Calculated properties

## φ-AgIn<sub>2</sub> (No. 140), point defect As<sub>In</sub>, site fraction 1/16
HSE06 hybrid DFT results
substitutional energy: 0.36 eV

## Ti4CoCu3 (P4mm), Cd substituting for Cu (next to 2 Co, 6 Cu and 6 Ti), 1 in 12
PET-OMAD-S (machine-learned potential) results
substitutional energy: 0.66 eV

## Ti<sub>2</sub>WNi (No. 225), point defect Zr<sub>Ti</sub>, site fraction 1/16
SOGGA results
remark: doubtful: it includes the strain energy of another functional's geometry
substitutional energy: 0.53 eV

## K<sub>2</sub>Te<sub>5</sub> (No. 12), point defect As<sub>Te</sub> (4-fold site), site fraction 1/20
MS0 results
remark: doubtful: it includes the strain energy of another functional's geometry
substitutional energy: 1.03 eV

## ilmenite CdSnO3 (R-3), P substituting for Sn, 1 in 8
DFT (PBEsol) results
substitutional energy: -0.19 eV

## NbWIr<sub>3</sub>Co<sub>3</sub> (No. 38), point defect Ru<sub>Ir</sub> (site 1 of 2), site fraction 1/12
SOGGA results
remark: doubtful: it includes the strain energy of another functional's geometry
substitutional energy: 0.45 eV

## IGZO (No. 160), point defect Mg<sub>In</sub>, site fraction 1/4
MACE-MPA-0 (machine-learned potential) results
substitutional energy: -1.09 eV

## gamma′-Pt<sub>3</sub>Al, point defect Pd<sub>Pt</sub>, site fraction 1/24
MACE-MPA-0 (machine-learned potential) results
substitutional energy: 0.10 eV

## B1 chromium nitride, point defect Ir<sub>Cr</sub>, site fraction 1/16
DFT (PBEsol) results
remark: not the ground state
substitutional energy: 3.78 eV

## Ti<sub>5</sub>In<sub>2</sub>N<sub>3</sub> (No. 166), point defect Pb<sub>In</sub>, site fraction 1/8
r2SCAN-L results
remark: doubtful: it includes the strain energy of another functional's geometry
substitutional energy: 0.82 eV

## Hf<sub>3</sub>Zr<sub>2</sub>S<sub>6</sub>Se<sub>4</sub> (No. 156), point defect Sc<sub>Zr</sub> (next to 6 S), site fraction 1/6
r2SCAN+rVV10 results
remark: doubtful: it includes the strain energy of another functional's geometry
substitutional energy: 0.67 eV

## MgZn<sub>6</sub>Te<sub>7</sub> (No. 160), point defect Al<sub>Zn</sub> (site 5 of 6), site fraction 1/18
DFT (PBEsol) results
remark: doubtful: it relaxed to a cell whose proportions differ from the given one's by over 8%
substitutional energy: 1.10 eV

## Ru<sub>6</sub>IrAg (No. 123), point defect Pt<sub>Ag</sub>, site fraction 1/4
r2SCAN meta-GGA results
substitutional energy: -2.17 eV

## ordered K<sub>0.6</sub>Na<sub>0.4</sub>I (No. 71), point defect S<sub>I</sub> (next to 4 K and 2 Na), site fraction 1/15
DFT (PBEsol) results
substitutional energy: 2.78 eV

## CaCu<sub>3</sub>Se<sub>3</sub> (No. 148), point defect Pb<sub>Ca</sub>, site fraction 1/4
vdW-DF2 results
remark: doubtful: it includes the strain energy of another functional's geometry
substitutional energy: 3.32 eV

## La<sub>3</sub>Y<sub>12</sub>Sc (No. 123), point defect Ba<sub>La</sub> (site 2 of 2), site fraction 1/6
r2SCAN meta-GGA results
remark: doubtful: it includes the strain energy of another functional's geometry
substitutional energy: 0.90 eV

## CrMn3S6 (R-3), Zn substituting for Mn (site 2 of 2), 1 in 9
DFT (PBEsol) results
substitutional energy: 1.02 eV

## CdZnGe<sub>2</sub>As<sub>4</sub> (No. 82), point defect Ga<sub>Ge</sub> (site 2 of 2), site fraction 1/8
MACE-MPA-0 (machine-learned potential) results
substitutional energy: -0.49 eV

## PdGeS<sub>2</sub>Se (No. 12), point defect Te<sub>S</sub> (2-fold site), site fraction 1/12
DFT-LDA results
remark: doubtful: it includes the strain energy of another functional's geometry
substitutional energy: 0.83 eV

## niobium oxyphosphate (No. 129), vanadium atom occupying a Nb lattice site, site fraction 1/4
HSE06 hybrid DFT results
remark: doubtful: it includes the strain energy of another functional's geometry
substitutional energy: 2.30 eV

## YPdZnGe<sub>2</sub> (No. 119), point defect Si<sub>Ge</sub>, site fraction 1/10
HSE06 hybrid DFT results
substitutional energy: -0.20 eV

## Cs<sub>4</sub>FeO<sub>3</sub> (No. 2), point defect Au<sub>Fe</sub>, site fraction 1/4
DFT (PBEsol) results
substitutional energy: 1.10 eV

## Sr2Zn2P3 (P-1), As substituting for P (4-fold site), 1 in 12
PBEsol+D3 results
remark: doubtful: it includes the strain energy of another functional's geometry
substitutional energy: 0.16 eV

## Nb<sub>2</sub>MoSi<sub>2</sub> (No. 127), point defect Cr<sub>Mo</sub>, site fraction 1/6
PET-OMat-S (machine-learned potential) results
substitutional energy: 0.46 eV